First-principles data

r2SCAN run on BiO6RhTe [No. 163] finished: in-plane (ab) hole effective mass = 2.7 m₀, hole effective mass along c = 1.3 m₀
r2SCAN+SOC run on K2Mg3Br8 [C2/m] finished: valence-band spin splitting = 0.00 meV, α (VB spin splitting) = 0.00 eV Å, conduction-band spin splitting Δc = 0.00 meV, spin-splitting coefficient α for conduction electrons = 0.00 eV Å
r2SCAN run on Au2GaMg3 [No. 123] finished: ε′(633 nm) = -28, dielectric loss factor ε″ at 633 nm wavelength = 8.8
r2SCAN+U run on F6MoRbTl2 [No. 14] finished: magnetic moment = 0.30 μ_B/atom
r2SCAN+rVV10 run on AgAlBr4 [No. 112] finished: shortest Al–Br bond length = 2.32 Å, shortest Ag–Br bond length = 2.67 Å
r2SCAN run on MoGaAl [P1] finished: cell volume per atom = 15.1 Å3/atom
r2SCAN run on Al2IrMn [No. 139] finished: maximum local spin magnetic moment μ_spin within a sphere = 3.33 μB
r2SCAN shifted to the HSE06 gap+SOC run on LaC2AtO6 [C2/c] finished: n(0) = 1.85, clamped-ion dielectric permittivity ε(∞) = 3.42, RI at 589 nm = 1.89, static electronic birefringence = 0.228, refractive-index anisotropy at 589 nm = 0.254, constringence = 27